Calculations on Zn2CdTe3 in Cmc21 with r2SCAN yield an E_f of -0.56 eV per atom.